{"formula": "Y3Sc3CuSi2", "sg": "P-62m", "xc": "HSE06", "computed band gap [eV]": 0.0}
{"formula": "In5P4As", "sg": "I-4m2", "xc": "DD-r2SCANH", "computed band gap [eV]": 1.2}
{"formula": "ordered CdS0.6Se0.4", "sg": "I-4m2", "xc": "DD-RSH-CAM", "computed band gap [eV]": 2.2}
{"formula": "Ba4ZnCuO6", "sg": "C2/m", "xc": "DD-RSH-CAM", "computed band gap [eV]": 3.2}
{"formula": "ZrHf2Se4Te2", "sg": "P3m1", "xc": "LDA", "computed band gap [eV]": 0.0}
{"formula": "ZrTi2Ni3Si3", "sg": "P3m1", "case": "biaxially strained by +1.5% in the (0001) plane", "xc": "HSE06", "computed band gap [eV]": 0.9}
{"formula": "Ag2HgCl2Br2", "sg": "C2", "case": "applied [001]–[010] shear of +1.12%", "xc": "GW (G0W0@r2SCAN)", "computed band gap [eV]": 3.0}
{"formula": "Sc3Ir2In3", "sg": "P-62m", "case": "using the Ti3Ir2In3 cell parameters", "xc": "MS2", "computed band gap [eV]": 0.0}
{"formula": "BaRhZn2", "sg": "R3m", "case": "using the BaRhCu2 cell parameters", "xc": "HSE06", "computed band gap [eV]": 0.0}
{"formula": "Ba4PoTe3", "sg": "Pm-3m", "xc": "HSE06", "computed band gap [eV]": 2.2}
{"formula": "KMg4Sb3", "sg": "R-3m", "case": "+3% biaxial strain in the (0001) plane", "xc": "DD-r2SCANH", "computed band gap [eV]": 1.4}
{"formula": "spinel cadmium indate", "case": "biaxially strained by +2.4% in the (111) plane", "xc": "DD-RSH-CAM", "computed band gap [eV]": 3.4}
{"formula": "Hf4InAl", "sg": "P-6m2", "xc": "PBEsol", "computed band gap [eV]": 0.0}
{"formula": "ordered Sr0.5Ca0.5O", "sg": "P4/nmm", "case": "m/n superlattice, m = 2, n = 2", "xc": "MVS", "computed band gap [eV]": 4.1}
{"formula": "Zr3S2Se4", "sg": "P-3m1", "case": "biaxially strained by +1% in the (0001) plane", "xc": "LDA", "computed band gap [eV]": 0.3}
{"formula": "ordered W0.75Mo0.25Se0.5Te1.5", "sg": "P3m1", "case": "under uniaxial strain of +1.2% in the [1-100] direction", "xc": "TASK", "computed band gap [eV]": 0.2}